ZnSe (space group P6₃/mmc)
functional: PBE+D3(BJ)
remark: doubtful: it includes the strain energy of another functional's geometry
E − EZB: 228.1 meV atom⁻¹

4H-ZnS (space group P63mc), started as P63mc
functional: Stillinger-Weber (force field)
E − EZB: 0.00 meV atom⁻¹

moissanite-6H (SiC)
functional: EDIP (force field)
E − EZB: 0.00 meV atom⁻¹

rocksalt CdTe
functional: DFT (PBEsol)
remark: doubtful
E − EZB: 116.2 meV atom⁻¹

wurtzite ZnTe (space group P63mc)
functional: PW91
remark: doubtful: it includes the strain energy of another functional's geometry
E − EZB: 6.87 meV atom⁻¹

BN (space group P-6m2)
functional: GFN1-xTB (tight binding)
E − EZB: 116.3 meV atom⁻¹

wurtzite BP
functional: GFN1-xTB (tight binding)
E − EZB: 18.68 meV atom⁻¹